DFT results

Calculations on orthorhombic MoTcB$_{4}$ (space group Pmmn, no. 59) with r2SCAN meta-GGA yield a formation energy of -0.40 eV per atom. Calculations on trigonal LiCr(SeO$_{3}$)$_{2}$ (space group P3, no. 143) with r2SCAN+U yield a formation energy of -1.51 eV per atom. Calculations on BaZn5 (space group P6/mmm) with r2SCAN meta-GGA yield a formation energy of -0.18 eV per atom. Calculations on triclinic Fe$_{2}$CoAs$_{2}$P$_{4}$ (space group P$\bar{1}$, no. 2) with r2SCAN meta-GGA yield a formation energy of -0.36 eV per atom. Calculations on tetragonal Zr$_{2}$OsPtSb$_{2}$ (space group P$\bar{4}$m2, no. 115) with DFT (PBEsol) yield a formation energy of -0.80 eV per atom. With r2SCAN meta-GGA, we obtain for trigonal Co$_{6}$C$_{9}$Te$_{8}$ (space group P$\bar{3}$m1, no. 164) a formation energy of -0.01 eV per atom. With rev-vdW-DF2, we obtain for monoclinic Bi$_{2}$PTe$_{3}$I$_{2}$Br (space group Cm, no. 8) a formation energy of -0.27 eV per atom. Calculations on monoclinic K$_{2}$CuHgSiAs$_{3}$ (space group Pm, no. 6) with r2SCAN+rVV10 yield a formation energy of -0.24 eV per atom.